Computed values

LaCu2Au4 [No. 33], spin-unpolarized by DFT-r2SCAN => density ρ 13.55 g/cm3, cohesive energy (E_coh) 4.08 eV per atom, N(E_F) 0.388 per eV per atom
TiMnSi4 [No. 22], double counting: fixed, bands: pbesol, kelvin: 600 by PBEsol+DMFT at 600 K with a fixed double counting => smaller of the magnetic-ion shares of the valence and conduction band edge states in DMFT, taken as 0 when no gap exists or a wide band sets it 0.00 %
AlOsO4 [C2/m] by DFT-r2SCAN => compression modulus 231 GPa
low-temperature Mn4Al11, (02-1) face by DFT-r2SCAN => surface energy per unit area 1.54 J m⁻²
ZrAs2Se5 [C2/m] by r²SCAN+rVV10 => net magnetic moment μ 0.00 μB per atom
NiSc2Se5 [C2/m] by r²SCAN+rVV10 => net magnetic moment μ 0.00 μB per atom
W3N5 [No. 61] by DFT-r2SCAN => computed band-gap energy 0.00 eV
Ca3AlAs3 [Cmce] by G0W0 with spin-orbit coupling => computed band-gap energy 2.03 eV
LaSn3Si3 [No. 51] by DFT-r2SCAN => density ρ 5.45 g/cm3, energy relative to competing phases 294 meV/atom, cohesive energy (E_coh) 3.99 eV per atom, N(E_F) 0.44 per eV per atom
MgCdGe2P4 [No. 82] by DFT-HSE06 => net magnetic moment μ 0.00 μB per atom
WSi2O7 [No. 5] by r²SCAN+rVV10 => density ρ 4.62 g/cm3, energy relative to competing phases 15 meV/atom
VSn [No. 2] by DFT-r2SCAN => maximum local magnetic moment 1.07 μB, net magnetization 0.00 T, absolute value of the spin polarization at E_F 0.00 %
orthorhombic CoTe2 [No. 58] by DFT-r2SCAN => formation energy -0.17 eV per atom; vs lab value: formation enthalpy = -19.5 kcal/mol (measured at 603-723 K, corrected to 298 K with estimated heat capacity change, emf cell)
Co3NiSn2 [No. 164] by DFT-r2SCAN => mean atomic volume 13.9 Å³ per atom
Rh2Si3S3 [R-3] by DFT-r2SCAN => mean atomic volume 16.9 Å³ per atom
Nb2B3S [No. 164], (0001) face by DFT-r2SCAN => E_vac − E_F 5.46 eV